Calculated properties

SrCu2Ga8(114) surface (I4/mmm) by DFT (r2SCAN) -> work function φ 4.09 eV